Computed values

Crystal & System & Method & Remark & Ge 3d5/2 core ionization energy (relative to the vacuum level of the surface with no adsorbate, calibrated using one experimental peak) [eV] & XPS chemical shift of Ge 3d5/2 from the substrate component [eV] & Initial-state component of the Ge 3d5/2 binding energy shift with respect to the substrate line [eV] & Final-state term of ΔE_B(Ge 3d5/2) relative to the substrate peak [eV] \\
\hline
clean Ge(100)-p(2×2) with buckled dimers & surface Ge atom (bonded to 3 Ge, and to C of the adsorbate; 0.5 Å below the adsorbate-free surface's top heavy atom) beside intact adsorbed hexafluorobutadiene, coverage 0.78 per nm² & r²SCAN ΔSCF on r²SCAN+rVV10 geometries & its lab check passed, but had no case like this; a 3p hole stands in for the 3d one & 34.14 & 0.34 & 0.23 & 0.11 \\